DFT results

At the DFT-r2SCAN level, orthorhombic PdPtGe2 (No. 31) shows an intraband plasma frequency of 4.67 eV, an RMS Fermi velocity of 7.36 ×10⁵ m/s, a ρλ of 17.3 ×10⁻¹⁶ Ω m², a min. plasma freq. of 4.45 eV, a max. plasma freq. of 4.91 eV and a ρλ product along the best axis of 16.1 ×10⁻¹⁶ Ω m².

At the DFT-r2SCAN level, tetragonal Y2MgRu2 (No. 127) shows an intraband plasma frequency of 2.63 eV, an RMS Fermi velocity of 2.79 ×10⁵ m/s, a ρλ of 22.9 ×10⁻¹⁶ Ω m², a min. plasma freq. of 2.23 eV, a max. plasma freq. of 2.81 eV and a ρλ product along the best axis of 19.9 ×10⁻¹⁶ Ω m².

At the r2SCAN+U+rVV10 level, monoclinic MnCrBr6 (No. 12) shows an intraband plasma frequency of 1.42 eV, an RMS Fermi velocity of 1.95 ×10⁵ m/s, a ρλ of 56.1 ×10⁻¹⁶ Ω m², a min. plasma freq. of 0.91 eV, a max. plasma freq. of 2.05 eV and a ρλ product along the best axis of 33.9 ×10⁻¹⁶ Ω m².

At the DFT-r2SCAN level, tetragonal Sr2Zn5Ga3 (No. 115) shows an intraband plasma frequency of 5.39 eV, an RMS Fermi velocity of 7.28 ×10⁵ m/s, a ρλ of 13.0 ×10⁻¹⁶ Ω m², a min. plasma freq. of 4.64 eV, a max. plasma freq. of 5.73 eV and a ρλ product along the best axis of 11.2 ×10⁻¹⁶ Ω m².

According to DFT-r2SCAN, monoclinic Ba3Zn2Ge4 (No. 12) has an intraband plasma frequency of 2.01 eV, an RMS Fermi velocity of 4.54 ×10⁵ m/s, a ρλ of 59.6 ×10⁻¹⁶ Ω m², a min. plasma freq. of 1.07 eV, a max. plasma freq. of 2.59 eV and a ρλ product along the best axis of 40.2 ×10⁻¹⁶ Ω m².

At the DFT-r2SCAN level, monoclinic Mo3Al2Si4 (No. 5) shows an intraband plasma frequency of 2.64 eV, an RMS Fermi velocity of 2.66 ×10⁵ m/s, a ρλ of 22.3 ×10⁻¹⁶ Ω m², a min. plasma freq. of 1.95 eV, a max. plasma freq. of 3.51 eV and a ρλ product along the best axis of 14.4 ×10⁻¹⁶ Ω m².

At the r2SCAN+rVV10 level, orthorhombic Rb2SrTlSb2 (No. 26) shows an intraband plasma frequency of 2.27 eV, an RMS Fermi velocity of 6.93 ×10⁵ m/s, a ρλ of 73.4 ×10⁻¹⁶ Ω m², a min. plasma freq. of 0.26 eV, a max. plasma freq. of 3.89 eV and a ρλ product along the best axis of 25.8 ×10⁻¹⁶ Ω m².

At the DFT-r2SCAN level, rhombohedral MgZr2N (No. 160) shows an intraband plasma frequency of 3.65 eV, an RMS Fermi velocity of 4.09 ×10⁵ m/s, a ρλ of 16.0 ×10⁻¹⁶ Ω m², a min. plasma freq. of 3.10 eV, a max. plasma freq. of 3.89 eV and a ρλ product along the best axis of 14.4 ×10⁻¹⁶ Ω m².

According to DFT-r2SCAN, tetragonal Ca2Rh2Sn (No. 127) has an intraband plasma frequency of 3.15 eV, an RMS Fermi velocity of 3.29 ×10⁵ m/s, a ρλ of 18.9 ×10⁻¹⁶ Ω m², a min. plasma freq. of 3.00 eV, a max. plasma freq. of 3.41 eV and a ρλ product along the best axis of 18.8 ×10⁻¹⁶ Ω m².

According to DFT-r2SCAN, Cu2Ag5Au5 (C2/m) has an intraband plasma frequency of 7.26 eV, an RMS Fermi velocity of 11.3 ×10⁵ m/s, a ρλ of 11.0 ×10⁻¹⁶ Ω m², a min. plasma freq. of 6.93 eV, a max. plasma freq. of 7.65 eV and a ρλ product along the best axis of 10.1 ×10⁻¹⁶ Ω m².

According to DFT-r2SCAN, trigonal Ag2Au4Zn9 (No. 164) has an intraband plasma frequency of 6.91 eV, an RMS Fermi velocity of 12.9 ×10⁵ m/s, a ρλ of 13.7 ×10⁻¹⁶ Ω m², a min. plasma freq. of 4.51 eV, a max. plasma freq. of 7.84 eV and a ρλ product along the best axis of 10.7 ×10⁻¹⁶ Ω m².

At the r2SCAN+U level, cubic Sr4CuFe3O12 (No. 229) shows an intraband plasma frequency of 3.20 eV, an RMS Fermi velocity of 3.63 ×10⁵ m/s, a ρλ of 22.1 ×10⁻¹⁶ Ω m² and a spin polarisation of the current of 71 %.

According to DFT-r2SCAN, hexagonal Ti6BP2 (No. 189) has an intraband plasma frequency of 2.26 eV, an RMS Fermi velocity of 3.17 ×10⁵ m/s, a ρλ of 31.4 ×10⁻¹⁶ Ω m², a min. plasma freq. of 1.38 eV, a max. plasma freq. of 3.40 eV and a ρλ product along the best axis of 14.4 ×10⁻¹⁶ Ω m².

At the DFT-r2SCAN level, monoclinic Hf3CoGe3 (No. 12) shows an intraband plasma frequency of 2.37 eV, an RMS Fermi velocity of 3.09 ×10⁵ m/s, a ρλ of 28.2 ×10⁻¹⁶ Ω m², a min. plasma freq. of 2.00 eV, a max. plasma freq. of 2.71 eV and a ρλ product along the best axis of 21.4 ×10⁻¹⁶ Ω m².

According to DFT-r2SCAN, tetragonal PaCo2Ni (No. 123) has an intraband plasma frequency of 4.08 eV, an RMS Fermi velocity of 3.73 ×10⁵ m/s, a ρλ of 14.6 ×10⁻¹⁶ Ω m², a min. plasma freq. of 3.92 eV, a max. plasma freq. of 4.16 eV and a ρλ product along the best axis of 14.2 ×10⁻¹⁶ Ω m².

According to DFT-r2SCAN, tetragonal YPt6Zn (No. 123) has an intraband plasma frequency of 4.62 eV, an RMS Fermi velocity of 4.03 ×10⁵ m/s, a ρλ of 10.4 ×10⁻¹⁶ Ω m², a min. plasma freq. of 4.23 eV, a max. plasma freq. of 4.81 eV and a ρλ product along the best axis of 9.71 ×10⁻¹⁶ Ω m².